perovskite KZnF3 in Pm-3m, +3% biaxial strain in the (001) plane, other dimensions held | GW (G0W0 from r2SCAN) | calculated smallest direct gap: 9.063 eV
SrSc2HfO6 in P-3m1 | DFT-PBEsol (remark: doubtful) | hole mass (harmonic mean over directions): 1.879 m_e
Hf2Ge in I4/mcm, +1.5% shear strain between [001] and [110] | DFT-PBEsol (remark: without LO-TO splitting) | highest zone-center phonon: 259 cm-1
Pt3Rh in Pm-3m, at 6 GPa | vdW-DF-C09 | volume: 14.5 Å³/atom
Cu2CdPbS2Se2 in Fmm2 | DFT (r2SCAN) | density of states within about 0.2 eV of the Fermi level: 0.226 states/eV per atom
SnMgSeTe in P6_3mc | r2SCAN+rVV10 | volume: 31.2 Å³/atom
ZrIr2Cu in P4/mmm | HSE12s | bulk modulus: 234 GPa
ScIrGa2 in Cmcm, +3% uniaxial strain along [010], other dimensions held | DFT-PBEsol | density of states within about 0.2 eV of the Fermi level: 0.631 states/eV per atom | energy relative to the unstrained cell: 9.341 meV/atom | uniaxial stress, positive in tension: 5.780 GPa